* monoclinic HfO₂ (P2₁/c, no. 14), substitutional Au impurity at the Hf site, charge -3, Au relaxed off the site, like an interstitial beside a vacancy: r2SCAN gold–oxygen separation for the 7th closest O in the combined coordination environment of Au and its unrelaxed site 3.50 Å, k_stretch(Au–O) for the 7th closest O to Au among those adjacent to it or to its initial site -0.2 eV/Å²